Computed values

crystal & space group & functional & remark & net magnetization [μ_B/atom] \\
\hline
Ag8In3 & P21/m, monoclinic & r²SCAN & - & 0.00 \\
Dy3SnSe2 & P-3m1, trigonal & r2SCAN+rVV10 & 4f moments left out & 0.00 \\
Mg4Cd8Zn4Te15S & P1, triclinic & HSEsol & - & 0.00 \\
Mg3N2 & Ia-3, cubic & r²SCAN & - & 0.00 \\
TaW7 & Im-3m, cubic & BEEF-vdW & - & 0.00 \\
perovskite-type CeRh3B & - & r2SCAN+rVV10 & the magnetic order is undecided & 0.03 \\
Mn2Ga3 & P4/m, tetragonal & r²SCAN & - & 0.00 \\
LaIrIn4 & Cmcm, orthorhombic & r²SCAN & - & 0.00 \\
ZrRu3O8 & Immm & r²SCAN & the magnetic order is undecided & 0.16 \\
Th2HTe3 & Pnma, orthorhombic & r²SCAN & - & 0.00 \\
Li2FeI4 & P-42m, tetragonal & r2SCAN+rVV10 & - & 0.00 \\
HeLu2Hf2O7 & Fd-3m, cubic & r²SCAN & - & 0.00 \\
Hf3OsCu2 & P-3m1, trigonal & r²SCAN & - & 0.00 \\
ScPt6Sb & P4/mmm & r²SCAN & - & 0.00 \\
Bi2Ga2Te5 & P-3m1, trigonal & DFT-LDA & - & 0.00 \\
Fe2Co3Si & P-3m1, trigonal & r²SCAN & - & 1.82 \\